Simulation summary

Re_Zn in wurtzite ZnSe in P6₃mc (substitution level 1/24) was studied in r2SCAN+D3(BJ), where its net spin moment of the cell equals 1 μB and its largest spin moment on one atom equals 0.523 μB.
Within DFT (r2SCAN), stannite Cu2ZnGeS4 in I-42m is found to have a lattice constant a of 5.283 Å and a lattice constant c of 10.62 Å. Measurements on it find a = 5.342, c = 10.513 Å (stannite, 300 K).
Co substituting for Ag in Ag2MnSnS4 in I-42m (1 in 8) was studied in hybrid DFT (HSE06), where its calculated widest gap near the Fermi level equals 0.423 eV, its calculated gap between filled and empty levels equals 0.306 eV, its net spin moment of the cell equals 22 μB and its largest spin moment on one atom equals 4.453 μB. In experiments on undoped Ag2MnSnS4 (monoclinic), the band gap is 2.0 eV.
Ru₄Rh₃ in P6₃/m was studied in r2SCAN+SOC, where its density of states within about 0.4 eV of the Fermi level equals 1.014 states/eV per atom.